Ga-site vacancy in a freestanding two-dimensional GaS monolayer | rev-vdW-DF2 (remark: not checked against measurements) | neutral defect formation energy relative to bulk Ga: 3.11 eV | formation energy of the neutral defect under Ga-rich conditions: 3.11 eV | formation energy of the neutral defect under S-rich conditions: 1.83 eV